Simulation summary

- the reaction Al(CH3)2Cl* → Al(CH3)2* + Cl* on Al-terminated Al3Ta(110) precovered with 5.7 I per nm², 1.4 nm² cell: r2SCAN+rVV10//rev-vdW-DF2 (remark: the same calculation in rev-vdW-DF2 missed its lab check on clean surfaces' barriers; the layer rearranges into a higher form than its reference, and a lower one may exist; the clean surface was searched harder than the layer; it binds differently on the clean surface; the clean surface's value is doubtful) change in apparent activation energy relative to the clean surface, both measured from the gas phase 0.69 eV
- OH-terminated amorphous SiO2 (4.1 OH nm⁻²), etch step (*O)3SiF + PF5(g) → (*O)2SiF2 + *OPF4 (PF5 breaking the Si-O back bond), site: Si, initial bonds: F 1.58 Å, O 1.60 Å, O 1.61 Å, O 1.63 Å, bond broken: 1.60 Å, cell area: 1.45 nm²: r2SCAN+rVV10 (remark: one patch of a glass that a learned potential made; one site of one small amorphous model; the reference surface relaxed to a lower form; the surface is metastable, as it has a lower form; charges from the smooth valence density) total Bader charge of the gas-derived atoms at the transition state -0.09 e, Bader charge summed over all atoms from the incoming gas in the adsorbed-product configuration -0.13 e
- iodine-passivated Ge(100)-2×1 surface with one iodine atom on each dimer atom, etch step F2(g) → F (on a further I) + F (on a further I), with none of the surface's bonds parted, and I-I formed (the first reaction of F2 near the Ge-Ge dimer bond of (*Ge)2(*GeI)GeI), 1.28 nm² slab model: r2SCAN+rVV10 (remark: this method missed its lab check on barriers; another bond may react more easily; no saddle was found) activation energy relative to the start of the reaction path 0.00 eV
- bare θ-TaN(0001), ending in Ta, surface Ta atom (bonded to H and 3 N, and to N and C of the adsorbate; level with the adsorbate-free surface's top heavy atom; one of 2 alike) beside reacted SiMe2(NMe2)2 (split into C4H12NSi (on Ta) and C2H6N (on Ta)), at a coverage of 1.12/nm²: RPBE ΔSCF on r2SCAN+rVV10 geometries (remark: its lab check passed, but had no case like this; the surface is metastable, as it has a lower form; its calibration, in a metal, may not carry over; other products may be lower) Ta 4f7/2 core-level binding energy relative to E_F (calibrated against one experimental peak) 22.86 eV
- zinc-blende InP, defect pair of the hydrogen interstitial and a silicon dopant on an indium site (H_i–Si_In), charge +1, spin 1/2, about C3v symmetry, nucleus: H with 1 P at 1.58 Å and 1 Si at 1.75 Å, part of the defect, 1.58 Å from the atom with the most spin: DD-PBE0 on HSE06 geometries (remark: this charge is never the stable one) isotropic component of the ¹H hyperfine tensor -63.1 MHz, axial component b of the ¹H hyperfine tensor (with A∥ = a + 2b) 24.9 MHz, site spin magnetisation (Voronoi-cell integration) 0.147 electrons
- NbN (P-6m2), interstitial O, under 1 bar each of H2O and H2, if no compound forms: PBEsol on rescaled r2SCAN geometries (remark: not checked against measurements) log10 of the oxygen solubility (atoms per host atom) at 100 °C -41.5, log10 of the oxygen solubility (atoms per host atom) at 400 °C -24.2, log10 of the oxygen solubility (atoms per host atom) at 800 °C -16.1
- bare IrO2(110), etch step *Ir + *OH + HF(g) → *Ir-F + H2O(g) (HF turning OH into H2O; once the site has reacted with 1 HF), 1.20 nm² cell: rev-vdW-DF2//r2SCAN+rVV10 (remark: not checked against measurements; a better way to the gas may need less; a structure isn't fully relaxed; its electronic state is in doubt; other bonds change too) product desorption energy 2.30 eV
- N_C + H near the 4H-SiC/SiO2 interface (polar faces), 4H-SiC(0001) Si-face/SiO2, interface no. 1, 3.9 Å on the semiconductor side: HISS (remark: one site in one model; shallow levels aren't counted; the passivant doesn't stay bonded at the defect; its depth differs with its charge) favored charge state with the Fermi energy at the 4H-SiC VBM 2 e, stable defect charge in the n-type limit (E_F = E_CBM) of 4H-SiC 0.00 e
- AlAs (F-43m) with a substitutional silicon concentration of 1.4×10²¹ cm⁻³ (6.25% of the arsenic sublattice), periodic dopants in charge state q = 0, undoped lattice parameters from r2SCAN, w/o SOC: LAK on r2SCAN geometries (remark: the same calculation in HSE06 missed its lab check; the mass is rough, as the band is strongly mixed) hole optical effective mass 0.582 m₀, plasma energy E_p without background dielectric screening 1.80 eV
- O-deficient orthorhombic Pca2_1 ZrO2 with uncompensated vacancies on 1.56% of the O sites, lattice-matched to the (111) plane of the polar phase at +2% biaxial strain, in its own lowest-energy orientation, Zr32O63 supercell: PBEsol (remark: not checked against measurements) ΔE relative to the polar Pca2_1 film 0.0 meV per formula unit
- HfF4 + (CH3)3CNH2 → Hf((CH3)3CNH)F3 + HF (protonolysis, gas phase): collision-limit rate theory on ωB97M-V//ωB97X-D3(BJ) (remark: this method missed its lab check on rates; no saddle was found, and the real rate may be far lower) base-10 logarithm of an upper bound on the probability of reaction per collision (100 °C, high-pressure limit) -14.2, base-10 logarithm of an upper bound on the probability of reaction per collision (200 °C, high-pressure limit) -11.4, base-10 logarithm of an upper bound on the probability of reaction per collision (300 °C, high-pressure limit) -9.6, base-10 logarithm of an upper bound on the probability of reaction per collision (400 °C, high-pressure limit) -8.3
- wurtzite GaN (No. 186), defect pair of a magnesium dopant on a gallium site and a cadmium dopant on a gallium site (Mg_Ga–Cd_Ga), minimum-energy configuration at every charge state: HSE06 (remark: the pair may not be bound; not checked against measurements) V_rel (q = -2, E_F = VBM) 12.1 Å3, trace of the relaxation volume tensor for q = -2, E_F at the CBM -0.1 Å3, gradient of formation energy against tensile biaxial strain, (001) plane, charge -2, p-type limit (E_F at VBM) -206 meV/%, minimum ∂E_form/∂ε over orientations, uniaxial tension along [100] with lateral relaxation, charge state -2, Fermi level at E_v -71 meV/%, formation energy change per unit tensile strain under [100] uniaxial stress, highest value over orientations, q = -2, E_F at the valence band maximum -68 meV/%
- NiSi (No. 62), bromine interstitial (Br_i), preferred site: substitutional Br_Si with a Si_Ni antisite and an off-lattice Ni, nearest neighbours of Br: 6 Ni, 3 Si, μ_Br from Br2(g): r2SCAN (remark: not checked against measurements; the small cell strains the interstitial, raising its energy) solution energy without ZPE correction 5.49 eV, solution energy E_sol including zero-point energy 5.51 eV
- H3PO4-assisted Ge-Si hydrolysis step in aqueous etching of SiGe (modeled by the GeH(SiH3)(OH)-SiH3 cluster), 3 additional explicit water molecules, 1 M etchant, direct pathway without adduct formation: ωB97M-V/SMD//B3LYP-D4 (remark: this method missed its lab check) electronic energy of the post-reactive complex measured from the reactants at infinite separation -57.8 kJ/mol
- single Co adatom on Cu(111) with Ta in a quarter of its top layer: PBEsol (remark: the same calculation in r2SCAN+rVV10 missed its lab check on metal adatoms; the adatom is metastable, as it's lower once it enters or rearranges the surface; functionals disagree on its spin; the added element's arrangement is assumed) ΔE_ads from the free atom (negative = exothermic) -4.431 eV
- cubic InAs (F-43m, no. 216), bromine on the arsenic site, defects of charge +2 at 1 × 10²⁰ cm⁻³, no scattering by free electrons or holes: r2SCAN + T-matrix and Boltzmann transport (remark: this method missed its lab check on dopants that give free carriers; the defect's scattering is probably a little low; the host's gap nearly or wholly closes in this functional) average phonon-defect scattering rate at 0.5 THz 0.17 ns⁻¹, average phonon-defect scattering rate at 1 THz 6.6 ns⁻¹, average phonon-defect scattering rate at 1.5 THz 39 ns⁻¹, average phonon-defect scattering rate at 2 THz 32 ns⁻¹
- non-crystalline In-Zn oxide of metal composition In:Zn = 2:1, O atom (bonded to 3 In and 1 Zn; 2.84 Å from the defect) at interstitial H (charge -1; as a hydroxyl; nearest metals In at 2.5 Å, Zn at 2.5 Å, In at 2.6 Å, In at 2.7 Å and In at 3.0 Å): r2SCAN (remark: such values missed their lab check; a learned potential made the glass; it may ionize in a larger cell; metals trap two of the electrons, and in HSE06 such forms are almost never as stable as charge +1) nuclear quadrupole coupling constant C_Q of ¹⁷O 3.92 MHz, quadrupolar asymmetry parameter η_Q 0.52
- dissociation of adsorbed CH3CH2I into C2H5* and I* on Ir(111) bearing 1.9 hexafluoroacetylacetonate per nm², 1.61 nm² cell, hfac: hexafluoroacetylacetonate: RPBE//rev-vdW-DF2 (remark: the clean surface's cell may differ in width; further bonds break past the saddle) change in apparent activation energy relative to the clean surface, both measured from the gas phase 0.61 eV
- hexagonal 2H-MoS2 (P63/mmc) with Mo sites 3.12% occupied by Ta (5.8×10²⁰ dopants/cm³), layered bulk crystal, periodic neutral dopants, pristine r2SCAN+rVV10 cell, no SOC: r2SCAN on r2SCAN+rVV10 geometries (remark: not checked against measurements) height of the valence-band maximum (VBM) above the Fermi energy 0.294 eV, E_C − E_F 1.291 eV
- the gas-phase ligand exchange Ir(Me-amd)(CO)2 + Al(CH3)3 → Ir(CH3)(CO)2 + Al(Me-amd)(CH3)2, Me-amd: N,N'-dimethylacetamidinate: ωB97X-D3(BJ) d(Ir–C) of the new bond in the first product 2.06 Å, Mayer's bond order for the new iridium-carbon bond in the first-listed product 0.90, charge on Ir in the first product from Hirshfeld population analysis 0.12 e, new Al–N bond length in the second product 1.94 Å, Mayer bond order (MBO) of the newly formed Al–N bond in the second product 1.28, Al Hirshfeld charge (product 2) 0.49 e
- hydroxylated HfO2(-111) of the monoclinic phase, with 2.3 terminal and 2.3 bridging OH groups per nm², reaction O-H* + O-Mg(C5H5)* → (O)2Mg* + CpH (later ligand exchange; following O-H* + MgCp2 → O-Mg(C5H5)* + CpH; the grafted Mg is bonded to two O and one OH of the surface), lateral cell size 1.31 nm²: RPBE//r2SCAN+rVV10 (remark: r2SCAN+rVV10 missed its lab check on barriers) reaction barrier 0.94 eV, transition-state energy relative to the adsorbed products 0.05 eV, overall ΔE‡ including the desorption step (greatest rise from any state to any that follows it) 1.39 eV
- gadolinium-doped Hf0.75Zr0.25O2 in the polar Pca2_1 phase, Gd on 12.5% of cation sites with compensating V_O on 3.12% of O sites, stress-free, single Hf21Zr7Gd4O62 special quasirandom structure, collective polarization reversal through the nonpolar tetragonal intermediate: r2SCAN+rVV10 average displacement of the anions with respect to the cations 0.405 Å, effective anion charge averaged over the switching path -2.00 e
- non-crystalline In-Ga oxide of metal composition In:Ga = 3:1, In atom (neighbours O at 2.08, 2.12, 2.15, 2.20 and 2.43 Å; nearest metal Ga at 3.12 Å; 2.33 Å from the defect) at an O vacancy with one H 2.6 Å away (charge 0; as H on metal; the missing O was bonded to 2 In and 1 Ga; the metals nearest to the vacant site are Ga at 1.9 Å, In at 2.3 Å, In at 2.3 Å, Ga at 3.0 Å and In at 3.4 Å): LAK on r2SCAN geometries (remark: not checked against measurements; a learned potential made the glass; the isotropic part lacks core polarization; this form is never the stable one in HSE06) ¹¹⁵In Fermi contact hyperfine coupling 138 MHz, principal ¹¹⁵In hyperfine coupling constant of least magnitude 129 MHz, principal value of A(¹¹⁵In) with the second-largest magnitude 130 MHz, largest-magnitude eigenvalue of the In-115 hyperfine matrix 157 MHz
- hydroxylated monoclinic ZrO2(001), with 7.5 bridging OH per nm², reaction O-AlMe(OiPr)* + H2O → O-Al(OH)(OiPr)* + CH4 (co-reactant's ligand exchange; following O-H* + AlMe2(OiPr) → O-AlMe(OiPr)* + CH4; the grafted Al is bonded to two O and one OH of the surface), 1.07 nm² cell: r2SCAN+rVV10 highest occupied level of the slab relative to the vacuum level before the reaction -6.41 eV, E_LUMO − E_vac of the slab before reaction -2.67 eV, E_HOMO − E_vac of the slab after the reaction step with any gaseous product removed -6.44 eV, vacuum-referenced LUMO level of the slab after the step and desorption of any gaseous product -2.12 eV